Calculated properties

Compound; Symmetry; System; Functional; Result
Al₄As₃In₂P₃; Cm, No. 8; -; r2SCAN; "unit-cell parameter a 13.36 angstrom; unit-cell edge length b 4.042 angstrom; length of lattice vector c 11.45 angstrom; crystal density 3.893 g/cm3; ⟨dNN⟩ 2.420 angstrom; cell angle beta (conventional cell) 115.3 °"
Cr₃HoMn₄O₁₂; Im3̄, No. 204; -; PBE+U; unit-cell parameter a 7.485 angstrom
GeO₃Sn; C2/m, No. 12; (001) plane strained biaxially by -0.75%; r2SCAN+D3(BJ); "unit-cell parameter a 13.93 angstrom; unit-cell edge length b 2.951 angstrom; length of lattice vector c 7.451 angstrom; crystal density 5.874 g/cm3; ⟨dNN⟩ 1.927 angstrom; shortest bond length from Sn to its first coordination sphere 2.099 angstrom"
Co2Ni2TiGe; P3m1; at 5 GPa; PBEsol; "unit-cell parameter a 3.963 angstrom; length of lattice vector c 4.918 angstrom; crystal density 8.831 g/cm3; ⟨dNN⟩ 2.352 angstrom; average Ti-site bond length (14 nearest neighbors) 2.606 angstrom"